Calculations on Ni3Fe (Pmmn) with DFT-PBE yield a total magnetic moment per atom of 1.16 μ_B/atom. Experiment gives Ni3Fe (Cu3Au type, Pm-3m) a saturation moment per atom of 1.2 μB (0 K, ordered state).
With DFT-HSE06, we obtain for EuPbTi2O6 (No. 121) (keeping the BaEuTi2O6 lattice) a total magnetic moment per atom of 0.70 μ_B/atom.
With r2SCAN+rVV10, we obtain for FeNi2Pt (No. 47) a total magnetic moment per atom of 1.24 μ_B/atom.
Calculations on VReS3Te (P3m1) with vdW-DF-C09 yield a total magnetic moment per atom of 0.11 μ_B/atom.
Calculations on BeCo2Si (No. 225) (keeping the MnCo2Si lattice) with DFT-PBE yield a total magnetic moment per atom of 0.00 μ_B/atom.
With PBE+U, we obtain for Li2MnP2O7 (No. 15) a total magnetic moment per atom of 0.00 μ_B/atom.
With optB86b-vdW, we obtain for V2SSe3 (No. 156) (ε_biax = -2% in the (0001) plane) a total magnetic moment per atom of 0.26 μ_B/atom.
Calculations on Co2RuAl (No. 225) with PW91 yield a total magnetic moment per atom of 1.02 μ_B/atom.
With DFT-PBEsol, we obtain for Hf3Mo2CrN6 (No. 156) (uniaxial ε_[11-20] = +2%, ε⊥ = 0) (remark: not the ground state) a total magnetic moment per atom of 0.17 μ_B/atom.
Calculations on Fe3Co2Pd (No. 65) with DFT-PBEsol yield a total magnetic moment per atom of 2.07 μ_B/atom.
With PBE+U, we obtain for GdBGeO5 (P31) a total magnetic moment per atom of 0.88 μ_B/atom.
Calculations on Pd2Co2GeSi (No. 187) with DFT-PBE (remark: not the ground state; doubtful) yield a total magnetic moment per atom of 0.38 μ_B/atom.